The (100) surface plane of Mo2W (space group Fmmm, orthorhombic) (6.3 Å thick film) was studied in WC, where its N(E) within ~0.2 eV of EF equals 1.186 states/eV per atom.
Al3YPN3 (space group Cm, monoclinic) was studied in MACE-MPA-0 (machine-learned potential), where its formation energy from the elements equals -1.22 eV/atom.
CrTi3N4 (space group P4/mmm, tetragonal) was studied in SCAN, where its net magnetic moment μ equals 0.05 μB per atom.
Within PBEsol, Tl2Na8Cl7FBr2 (space group Pm, monoclinic) is found to have a formation energy from the elements of -1.69 eV/atom.
Within rigid-ion Morse (force field), ZnMg4O5 (space group Immm, orthorhombic) (remark: without LO-TO splitting) is found to have a highest-frequency Γ mode without LO–TO splitting of 676 1/cm.
Within PBEsol, K substituting for La in CaCu5-type LaNi5 (space group P6/mmm) (25% K) is found to have a lattice parameter along the a axis of 4.930 angstrom, a unit-cell edge length c of 3.899 angstrom, a doped-site bond distance d_avg, averaged over the 18 nearest neighbours of 3.057 angstrom and a change in average atomic volume of 0.131 %.
Within optB88-vdW, a free-standing 2D crystal of NbO2 is found to have a work function φ of 7.57 eV.
VMoS4 (space group P-6m2, hexagonal) was studied in LDA, where its N(E) within ~0.4 eV of EF equals 0.401 states/eV per atom, its largest on-site spin moment equals 0.003 μ_B and its spin polarization around the Fermi energy equals -0.98 %.
Within PET-MAD-S 1.6 (machine-learned potential), the (110) surface of InGa2P3 (space group Cmc21) (7.7 Å film) is found to have a surface energy γ of 0.71 J/m2.
Within SevenNet-l3i5 (machine-learned potential), SnZr2GeO8 (space group Immm, orthorhombic) is found to have a formation energy from the elements of -2.42 eV/atom.
Si substituting for Ga (next to 1 Ga and 3 Te) in InGa3Te2Se2 (space group P3m1) (16.7% Si) was studied in PBE+D3(BJ), where its lattice parameter along the a axis equals 3.992 angstrom, its unit-cell edge length c equals 16.30 angstrom, its doped-site bond distance d_avg, averaged over the 4 nearest neighbours equals 2.610 angstrom and its change in average atomic volume equals -0.660 %.
Within PBE+D3(BJ), a (010) surface slab of Al2InP3 (approximately 12 Å thick, {110} in cubic notation) is found to have a CBM depth below vacuum of 4.41 eV.